{"formula": "CdNbO6Ta", "sg": "#8", "xc": "HSE06", "remark": "doubtful: it includes the strain energy of another functional's geometry", "energy of mixing from CdTa2O6 and CdNb2O6 in the C2/m structure [meV/atom]": -0.284}